compound; space group; system; theory; remark; result
palladium monogermanide; P4/nmm; -; hybrid DFT (HSE06); -; "density of states within about 0.2 eV of the Fermi energy 0.191 states/eV per atom; mean magnitude of the group velocity on the Fermi surface 9.265 10⁵ m/s"
BaLiCuSi (barium lithium copper silicide); R3m; -; r²SCAN+SOC; -; "density of states within about 0.2 eV of the Fermi energy 0.317 states/eV per atom; mean magnitude of the group velocity on the Fermi surface 4.928 10⁵ m/s"
Sr-Cd-Ag-Sn compound SrCdAgSn₂; I4̄m2; -; DFT-PBEsol; -; "density of states within about 0.2 eV of the Fermi energy 0.225 states/eV per atom; ħω_p (directional average) 4.335 eV; basal-plane Drude plasma energy ħω_p 4.558 eV; Drude ħω_p (c-axis component) 3.851 eV; orientation-averaged ρλ product 24.36 10⁻¹⁶ Ω m²; basal-plane ρλ 22.52 10⁻¹⁶ Ω m²"
BaCu₂Si (barium copper silicide); P6₃/mmc; -; hybrid DFT (HSE06); -; density of states within about 0.2 eV of the Fermi energy 0.285 states/eV per atom
Ca-La-Zn compound CaLaZn; I4mm; -; LDA+SOC; -; "density of states within about 0.2 eV of the Fermi energy 0.891 states/eV per atom; mean magnitude of the group velocity on the Fermi surface 2.678 10⁵ m/s"
Pd-Au-Ni-Sn compound PdAuNiSn₂; P3m1; +1% biaxial strain in the (10-10) plane, other dimensions held; LDA (VWN); -; density of states within about 0.2 eV of the Fermi energy 0.418 states/eV per atom
Ag-Cu-Ga compound AgCuGa₄; P4/mmm; -; r²SCAN+D3(BJ); -; density of states within about 0.2 eV of the Fermi energy 0.263 states/eV per atom
Zr₂SiAsTe₂; P4̄m2; +2.25% biaxial strain in the (001) plane; HSE06+D3(BJ); doubtful: it relaxed to a cell whose proportions differ from the given one's by over 8%; "density of states within about 0.2 eV of the Fermi energy 0.183 states/eV per atom; energy relative to the unstrained structure 2.681 meV per atom; average in-plane stress (tensile positive) -0.134 GPa"